Within r2SCAN with semicore states, a Zn atom (bonded to 4 O at 1.90 to 2.07 Å) in a-InGaZnO (In:Ga:Zn = 2:1:1) (quenched sample no. 8, free of defects) (remark: such values missed their lab check; a learned potential made the glass) is found to have a ⁶⁷Zn quadrupolar coupling constant C_Q of 21.1 MHz.
Within DFT (r2SCAN), the point defect O<sub>i</sub> in titanium disilicide (Cmcm) (remark: not checked against measurements) is found to have a formation energy relative to the most stable O site in the extreme Ti-rich limit, where a native defect has zero formation energy of 1.07 eV, a formation energy relative to the most stable O site in the extreme Si-rich limit, where a native defect has zero formation energy of 1.02 eV and a formation energy above that of the most favorable O site, for chemical potentials at the middle of their allowed range of 0.46 eV.
Within harmonic transition-state theory on r2SCAN+rVV10//rev-vdW-DF2, the dissociation step *SiH<sub>3</sub>CH<sub>3</sub> → *CH<sub>3</sub> + *SiH<sub>3</sub> on the (110) facet of CoSi<sub>2</sub> terminated by both Co and Si (remark: the same calculation in rev-vdW-DF2 missed its lab check on barriers; it probably has a faster way to split; only an estimate, as no saddle converged) is found to have a log10(k<sub>f</sub>/s⁻¹) at 200 °C of 4.8, a log10(k<sub>f</sub>/s⁻¹) at 300 °C of 5.8, a log10(k<sub>f</sub>/s⁻¹) at 400 °C of 6.5, a log10 of the reverse rate coefficient in s⁻¹ per surface site at 300 °C, for unit coverages of the reacting species of -0.9 and a log10 of the reaction probability per gas-surface collision at 300 °C of -5.9.
the reaction SiH4* → SiH3* + H* on Si-terminated Mo3Si(110) precovered with 17.7 O per nm² (1.35 nm² cell) was studied in RPBE//rev-vdW-DF2 (remark: the layer has a lower arrangement that the search missed; the surface itself rearranges; the layer rearranges into a lower form than its reference; may include a further rebuilding of the surface; a reactant or product has no intact minimum), where its transition-state energy relative to the gas-phase reactant equals 2.23 eV and its transition-state energy relative to that on the clean surface, both referenced to the gas phase equals 2.86 eV.
Within harmonic transition-state theory on r2SCAN+rVV10//rev-vdW-DF2, the reaction Ru(PhEt)(chd)* + O* → Ru(cyclo[C(CHCH3)CHCHCHCHCH])(chd)* + OH* on Ru(0001) (PhEt: ethylbenzene, chd: 1,3-cyclohexadiene) (remark: the same calculation in rev-vdW-DF2 missed its lab check on barriers; an adsorbate's ring lies on the surface, and has nearly left its metal) is found to have a log10 of the reverse rate coefficient in s⁻¹ per surface site at 300 °C, for unit coverages of the reacting species of -18.0.
Within DFT (r2SCAN), boron phosphide (F-43m) (stretched along [110], otherwise unconstrained) (remark: past the first instability in r2SCAN; on a coarse k-mesh that may miss the band edges) is found to have a band gap at the r2SCAN maximum stress of 0.00 eV.
The Mg<sub>In</sub>-Ti<sub>In</sub> associate in bixbyite indium oxide (Ia-3) (charge +1, spin 1/2, on the In site with 6 O at a mean 2.18 Å and the In site with 6 O at a mean 2.19 Å, about C1 symmetry, nucleus: Ti with 6 O at 1.93 to 2.06 Å, part of the defect, 1.93 Å from the atom with the most spin) was studied in DD-PBE0 on HSE06 geometries (remark: transition-metal guests' couplings missed their lab check; a lower, rearranged state exists; the orbital term is left out, and may be large), where its dipolar hyperfine constant T for ⁴⁷Ti (A∥ = a<sub>iso</sub> + 2T) equals -0.17 MHz.
Within DFT (r2SCAN), an O atom (of a hydroxyl; neighbours Ga at 1.91 Å (which has 4 O), Zn at 2.03 Å (4 O), Zn at 2.12 Å (4 O); H at 1.027 Å; 1.03 Å from the defect) at interstitial H (charge -1; as a hydroxyl; nearest metals Zn at 2.5 Å, Ga at 2.5 Å, Zn at 2.5 Å, Ga at 2.6 Å and Ga at 3.0 Å) in amorphous Ga-Zn oxide (Ga:Zn = 1:1) (remark: such values missed their lab check; a learned potential made the glass; metals trap two of the electrons; includes a lasting rearrangement of the glass) is found to have a ¹⁷O quadrupolar coupling constant C_Q of -3.81 MHz and an electric field gradient asymmetry parameter of 0.36.
A Cl atom (in C2H6ClSi; bonded to Si, and to Hf of the surface) of reacted SiMe2Cl2 (split into C2H6ClSi (on Hf and O) and Cl (on Hf)) on hydroxylated monoclinic HfO2(-111), with 2.3 terminal OH and 2.3 bridging OH per nm² (coverage 0.76 per nm²) was studied in r2SCAN+rVV10 (remark: other products may be lower), where its bond distance R(Cl–Si) equals 2.15 angstrom, its Cl(adsorbate)-Hf(surface) bond distance equals 2.81 angstrom and its height z (z = 0 at the top heavy atom of the adsorbate-free surface) equals 0.9 angstrom.
Within r2SCAN+rVV10, the band of the As-Si stretch of Si bonded to As and three C (one mode per cell) at the reacting site after the step SiMe3(NMe2) → SiMe3* + NMe2* on adsorbate-free InAs(110) (computational cell 1.6 nm² in area) (remark: the product may have lower forms) is found to have a mean length of the bonds involved in the stretch of 2.368 angstrom, a longitudinal Cartesian force constant between the bonded atoms of 7.3 eV/Å² and a fraction of the band's vibrational character from the assigned motion of 74 %.
Within HSE06 on r2SCAN+rVV10 geometries, ZnO, layered hexagonal, buckling suppressed by constraint, Be dopant on 8.33% of cation sites (wz (0001) in-plane lattice, ε<sub>∥</sub> = -2%, 1 SQS, Zn<sub>44</sub>Be<sub>4</sub>O<sub>48</sub>) (remark: not checked against measurements) is found to have a valence-band maximum (VBM) position vs. that of the WZ film, with energies lined up at the anions of -0.03 eV and a conduction band offset (this phase's CBM minus the wurtzite film's, aligned on the anions) of 0.06 eV.
An O atom (bonded to 3 In and 1 Zn; 3.41 Å from the defect) at an O vacancy with one H 2.1 Å away (charge -1; as H on metal; the missing O was bonded to 3 In; the metals nearest to the vacant site are In at 1.7 Å, In at 1.8 Å, In at 2.2 Å, In at 3.6 Å and In at 3.9 Å) in amorphous In-Zn mixed oxide with a molar In-to-Zn ratio of 5:1 was studied in HSE06 on r2SCAN geometries (remark: such values missed their lab check; a learned potential made the glass; the structure isn't a minimum in HSE06; metals trap two of the electrons, and in HSE06 such forms are almost never as stable as charge +1; the sign means little, as η is near 1), where its ¹⁷O quadrupolar coupling constant C_Q equals 3.46 MHz.
Within HSE06+D3(BJ)//r2SCAN+rVV10, Mo_6 on clean monoclinic ZrO<sub>2</sub>(-111) (lowest-energy isomer identified, without surface reaction) (remark: the same calculation in r2SCAN+rVV10 missed its lab check) is found to have an average binding energy per atom of the supported cluster, free-atom reference (positive = bound) of 3.59 eV and an energy to split into supported clusters of 4 and 2 atoms of 2.65 eV.
The band of the O-H stretch of weakly hydrogen-bonded OH bonded to Si (3 modes per cell) at the reacting site after the step O-SiMe3* + Al2Me6 → O-Al2Me5* + SiMe4 (earlier: SiMe3(NMe2) binds at O-H and loses NMe2 as HNMe2) on α-cristobalite SiO2(101) with 4.9 single silanols per nm² (1.6 nm² cell) was studied in rev-vdW-DF2 (remark: the product may have lower forms), where its mean length of the bonds involved in the stretch equals 0.977 angstrom.
Within binary-encounter-Bethe (BEB) theory on G0W0 levels//ωB97X-D3(BJ), gaseous TaCl4(dmp) (name: tetrachloro(3-dimethylaminopropyl)tantalum) (remark: not checked against measurements) is found to have a σ<sub>ion</sub> (total, electron impact, 70 eV) of 35.4 Å², a σ<sub>ion</sub> (total, electron impact, 100 eV) of 34.1 Å², a σ<sub>ion</sub> (total, electron impact, 200 eV) of 26.5 Å², a σ<sub>ion</sub> (total, electron impact, 500 eV) of 15.3 Å² and a σ<sub>ion</sub> (total, electron impact, 1000 eV) of 9.23 Å².
Within ωB97M-V//ωB97X-D3(BJ), the gas-phase reaction SiCl<sub>2</sub>(CH<sub>3</sub>)<sub>2</sub> + HCl → SiCl<sub>3</sub>CH<sub>3</sub> + CH<sub>4</sub> (remark: this method missed its lab check on activation energies) is found to have an enthalpy of activation at 298 K (singlet pathway, from separated reactants) of 184.3 kJ mol⁻¹.
Within transition-state theory with Eckart tunneling on ωB97M-V//ωB97X-D3(BJ), the gas-phase ligand exchange TaH(CH3)2Cl2 + BH3 → TaH2(CH3)Cl2 + BH2CH3 (remark: not checked against measurements; in ωB97M-V at 300 °C it's limited by collisions, so only an upper bound; overstated, as the saddle lies below the reactants; the pair may be trapped as a complex) is found to have a log₁₀ reaction probability per collision (100 °C, high-pressure limit) of 0.0, a log₁₀ reaction probability per collision (200 °C, high-pressure limit) of 0.0, a log₁₀ reaction probability per collision (300 °C, high-pressure limit) of 0.0 and a log₁₀ reaction probability per collision (400 °C, high-pressure limit) of 0.0.
a V_N carrying 2 extra H atoms near the Al<sub>2</sub>O<sub>3</sub>/GaN(0001) heterointerface (N-face GaN(000-1)/Al<sub>2</sub>O<sub>3</sub>, interface no. 2, 0.9 Å on the GaN side) was studied in hybrid DFT (HSE06) (remark: one site in one model; the passivant doesn't stay bonded at the defect; the defect moves or rebonds away from this site), where its net magnetic moment (spin only) in charge state +4 equals 1 μ_B and its maximum Hirshfeld spin moment on a single atom (Al), charge state +4 equals 0.40 μ_B.
a free-standing (010) film of 6 cation layers cut from polar orthorhombic (Pca21) Hf0.5Zr0.5O2 (polar axis c, Hf and Zr in alternate planes, 1×2 cell, bare) was studied in HSE06 on r2SCAN+rVV10 geometries (remark: not checked against measurements; it may have no barrier to the lower form; only metastable; the k-mesh can miss a band edge), where its ionization energy of the surface with the higher vacuum level equals 8.95 eV, its ionisation energy I measured to the lower of the slab's two vacuum levels equals 8.11 eV, its electron affinity of the surface with the higher vacuum level equals 3.70 eV and its electron affinity of the surface with the lower vacuum level equals 2.86 eV.
An O atom (bonded to 1 In, 1 Ga and 2 Zn; 2.51 Å from the defect) at interstitial H (charge -1; as H on metal; nearest metals In at 1.8 Å, Ga at 2.2 Å, Zn at 2.6 Å, Zn at 2.7 Å and Ga at 2.9 Å) in a-InGaZnO (In:Ga:Zn = 5:1:6) was studied in DFT (r2SCAN) (remark: not checked against measurements; a learned potential made the glass; usually not the lowest form at this charge; without the cell's charged background, about 0.2 eV higher per unit of positive charge; with the core hole its sign may differ), where its initial-state O 1s core-level shift (CLS) from the mean O binding energy in the defect-free film equals 0.02 eV and its initial-state chemical shift of the O 1s XPS binding energy from the same atom's defect-free value equals -0.11 eV.
An O atom (in O2Ru; bonded to Ru, and to Si of the surface) of reacted RuO4 (split into ORu (on Si) and 3 × O (on Si)) on dimerized Si(100) (2×1) fully covered by NH<sub>2</sub>/H pairs, one per dimer, with the NH<sub>2</sub> groups in line along one side of the row (0.85 nm⁻² coverage) was studied in r2SCAN on r2SCAN+rVV10 geometries (remark: other products may be lower), where its initial-state Bader charge of O (no core hole) equals -1.34 e, its final-state Bader charge of O, including the core-hole charge equals -0.85 e and its screening electrons gained by the adsorbate with the core hole (Bader count, which overstates charge transfer) equals 0.58.
Sn on C's site in 3C-SiC (F-43m) (charge +3, 3 unpaired electrons, no free-carrier scattering, 1e20 defects/cm³) was studied in PBEsol (partly with r2SCAN force constants) + T-matrix and Boltzmann transport (remark: the same calculation in r2SCAN missed its lab check on dopants that give free carriers; leaves out scattering by the defect's spin or reorientation; may not be converged in the phonon mesh; from a small supercell, whose images affect the defect strongly), where its κ<sub>L</sub> (300 K, defect mass perturbation only) equals 180 W/mK.
an Al-vacancy defect near the interface of pseudomorphically strained Al<sub>0.5</sub>Ga<sub>0.5</sub>N on GaN(0001) (3.5 Å into the Al<sub>0.5</sub>Ga<sub>0.5</sub>N from interface 2, the N-face (000-1) of GaN against Al<sub>0.5</sub>Ga<sub>0.5</sub>N, site bonded to 4 N) was studied in hybrid DFT (HSE06) (remark: one site in one model; the defect moves or rebonds away from this site), where its net magnetic moment (spin only) in charge state +3 equals 0.00 μ_B and its nearest N–N spacing across the vacancy for q = +3 equals 1.26 angstrom.
The etch step (*N)SiF3 + HF(g) → *NH + SiF4(g) (HF breaking the last Si-N back bond; once the site has reacted with 2 HF) on β-Si3N4(0001) with 6.0 F and 6.0 NH per nm² (1.50 nm² cell) was studied in rev-vdW-DF2//r2SCAN+rVV10 (remark: r2SCAN+rVV10 missed its lab check on barriers), where its activation barrier relative to the adsorbed reactants equals 1.07 eV, its transition state energy E<sub>TS</sub> referenced to the free reactants equals 0.77 eV and its reverse activation barrier with respect to the adsorbed final state equals 1.76 eV.